Simulation summary

At the PBEsol+DMFT level, PdNb2O6 [C2/m] (cell parameters taken from CuNb2O6) shows a largest paramagnetic-state d-shell local moment at long times of 1.624 μ_B and a maximum short-time (τ = 0) d-shell moment of 1.735 μ_B.

According to PBEsol+DMFT, MnNi6Zn [P4/mmm] has a largest paramagnetic-state d-shell local moment at long times of 3.245 μ_B and a maximum short-time (τ = 0) d-shell moment of 3.478 μ_B.

According to PBEsol+DMFT, Mn2Rh5Cu [I4/mmm] (pressurized to 16 GPa) (remark: not the ground state) has a largest paramagnetic-state d-shell local moment at long times of 2.977 μ_B and a maximum short-time (τ = 0) d-shell moment of 3.307 μ_B.

At the PBEsol+DMFT level, BaZrPd2Sb2 [P-3m1] (biaxial ε_∥ = +3%, (0001) plane) shows a largest paramagnetic-state d-shell local moment at long times of 0.000 μ_B, a maximum short-time (τ = 0) d-shell moment of 0.685 μ_B and a quasiparticle mass renormalisation of 1.007.